Computed values

Compound, Symmetry, System, Method, Result, measured
BaFe12O19, "P63/mmc, hexagonal", r2SCAN+U relaxed structure, PBEsol-1/2, calculated band gap 0.93 eV, -
tetragonal TlSe, -, -, HSE06+D3, Debye temperature 158 K, Debye temperature 180 K (tetragonal)